* Sr4SbBiO (space group I4mm): r2SCAN+D3(BJ)-ATM formation energy -1.8 eV per atom
* Be2Zn3CdSe3STe2 (space group P1): PET-MAD-S 1.6+D3(BJ) (machine-learned potential) formation energy -0.7 eV per atom
* Pb3HgS3Te (space group Pmm2): r2SCAN meta-GGA formation energy -0.5 eV per atom
* NbV2In3 (space group C2/m): DFT-LDA formation energy 0.2 eV per atom